First-principles data

* bare θ-TaN(0001), ending in Ta, surface Ta atom (bonded to 3 N, and to Mo and Cl of the adsorbate; level with the adsorbate-free surface's top heavy atom) beside reacted MoO2Cl2 (split into ClMo (on Ta), 2 × O (on Ta) and Cl (on Ta)), surface coverage 1.12 nm⁻²: r2SCAN ΔSCF on r2SCAN+rVV10 geometries (remark: its lab check passed, but had no case like this; the surface is metastable, as it has a lower form; other products may be lower) E_B(Ta 4f7/2) − E_B(substrate Ta 4f7/2) -1.03 eV, Ta 4f7/2 CLS in the initial-state approximation, relative to the substrate peak -0.74 eV, final-state contribution to the Ta 4f7/2 core-level shift relative to the substrate peak -0.29 eV